Calculated properties

compound; symmetry; functional; result
Sn2PdRh2; P4/mbm, no. 127; DFT-r2SCAN; "average Rh Bader charge -0.59 e; average Pd Bader charge -0.24 e; average Sn Bader charge 0.71 e"
Zn5AuCu2; Fmmm, no. 69; DFT-r2SCAN; "average Cu Bader charge -0.13 e; average Au Bader charge -0.88 e; average Zn Bader charge 0.23 e"